DFT results

Crystal, Symmetry, Case, Theory, Remark, Result
diamond cubic Si, Fd-3m, "interstitial B, charge +1, atom: Si with 1 B at 2.02 Å and 6 Si at 2.51 to 2.52 Å, part of the defect", r2SCAN ΔSCF, such values missed their lab check; one k-point can split like atoms by about 0.3 eV; the frozen core may make Si's shifts 10 to 20% too large, Si 2p core-level shift relative to the perfect crystal 1.43 eV; initial-state contribution to the Si 2p core-level shift relative to the perfect crystal 1.40 eV; final-state contribution to the Si 2p core-level shift relative to the perfect crystal 0.03 eV
(110)Si/SiO2 structure, -, Si atom (bonded to 1 O at 1.67 Å and 3 Si at 2.35 to 2.37 Å; 4.4 Å from the defect's centre; 0.6 Å into the Si from the interface) at interstitial H (charge -1; 4.5 Å into the Si from the interface) in a stack, PBEsol ΔSCF on HSE06 geometries, atoms' shifts narrowly missed their lab check; one small model of the interface; the frozen core made Si's shifts 12% too large in test molecules, defect-induced shift in the Si 2p binding energy of the same atom -0.32 eV; initial-state term of ΔEB(Si 2p) relative to the same atom in the defect-free model -0.30 eV; final-state (screening) contribution to the Si 2p binding energy shift relative to the same atom in the defect-free structure -0.02 eV